Crystal & Space group & Functional & Remark & Result \\
\hline
triclinic C$_{14}$H$_{16}$N$_2$O & P$\bar{1}$, #2 & HSE06 hybrid DFT & - & computed band gap E$_g$ 3.25 eV \\
Ba4YBi3O12 & Im-3m & r2SCAN meta-GGA & - & lightness (L*) 47; a* (CIELAB colour) -4; b* coordinate in CIELAB colour space -1; CIELAB chroma C* 4 \\
monoclinic Ag$_2$TiTe$_3$O$_{12}$ & C2/m, #12 & r2SCAN meta-GGA & - & hull distance 0.0 meV atom⁻¹; cohesion energy 4.09 eV atom⁻¹; crystallographic density D$_x$ 5.35 g/cm^3; formation enthalpy with spin-orbit coupling -1.227 eV atom⁻¹ \\
orthorhombic CaLa$_2$Cu$_2$Zn$_2$Si$_4$ & Immm, #71 & r2SCAN meta-GGA & - & mean Bader basin volume V$_{Bader}$ of Ca 14.0 Å^3; mean Bader basin volume V$_{Bader}$ of La 22.0 Å^3; mean Bader basin volume V$_{Bader}$ of Cu 18.9 Å^3; mean Bader basin volume V$_{Bader}$ of Zn 15.2 Å^3; mean Bader basin volume V$_{Bader}$ of Si 22.5 Å^3 \\
Ba2NdWO6 & C2/m & HSE06 hybrid DFT & 4f levels left out & computed band gap E$_g$ 0.87 eV \\
Bi4V2O11 & C2 & r²SCAN + spin-orbit coupling & - & valence-band spin-splitting energy 4 meV; CB spin splitting 0.00 meV \\
YMgBi2 & P4/nmm & r²SCAN+rVV10 & - & shear modulus 27.0 GPa; modulus of elasticity in tension 69.3 GPa; ν 0.28; crystallographic density D$_x$ 7.98 g/cm^3; bulk modulus 53.0 GPa; elastic anisotropy (universal index) 0.27 \\
monoclinic V$_3$O$_5$F & P2/m, #10 & r²SCAN+U & - & mean Bader basin volume V$_{Bader}$ of V 7.2 Å^3; mean Bader basin volume V$_{Bader}$ of O 11.8 Å^3; mean Bader basin volume V$_{Bader}$ of F 11.4 Å^3 \\